Simulation summary

With MACE-MPA-0 (machine-learned potential), we obtain for an ultrathin sheet of ordered Sn₀.₅Ge₀.₅Se (+2% uniaxial strain along the shortest lattice vector, other dimensions fixed) a lowest optical phonon frequency at Γ (imaginary shown as negative) of 54.89 cm-1.
Calculations on rhombohedral ordered Ga₀.₅Al₀.₅P in R3m, rhombohedral with PET-OMat-S (machine-learned potential) yield a lowest optical phonon frequency at Γ (imaginary shown as negative) of 92.42 cm-1.
With LDA, we obtain for tetragonal NiW in P4/mmm, tetragonal (under biaxial strain of +0.8% in the (001) plane) a lowest optical phonon frequency at Γ (imaginary shown as negative) of 184.0 cm-1.
Calculations on tetragonal WHf₃CN₃ in P4mm, tetragonal with PET-OMAD-S (machine-learned potential) yield a lowest optical phonon frequency at Γ (imaginary shown as negative) of 67.36 cm-1.
Calculations on beta-SnSe in Cmcm, orthorhombic (under biaxial strain of +1.6% in the (010) plane) with rev-vdW-DF2 yield a lowest optical phonon frequency at Γ (imaginary shown as negative) of -59.02 cm-1.
With PBE, we obtain for cubic CdF₂ (under biaxial strain of +1% in the (111) plane) a lowest optical phonon frequency at Γ (imaginary shown as negative) of 188.5 cm-1, an average high-frequency dielectric constant of 2.819, a polarization-averaged long-wavelength refractive index of 1.679 and a double refraction (n_e − n_o) of 0.003. As measured, unstrained CdF2 (Fm-3m) has a refractive index of 1.56 (at 589 nm, 298 K). As measured, unstrained CdF2 (fluorite, Fm-3m) has an electronic permittivity of 2.4.
With PBEsol, we obtain for rhombohedral Al₂InScO₆ in R3, rhombohedral (under biaxial strain of -2% in the (11-20) plane) a lowest optical phonon frequency at Γ (imaginary shown as negative) of 165.4 cm-1.
Calculations on cubic ordered Zn₀.₂₅Cd₀.₇₅Te in P-43m, cubic (-1.2% [110] uniaxial strain) with LDA yield a lowest optical phonon frequency at Γ (imaginary shown as negative) of 36.87 cm-1.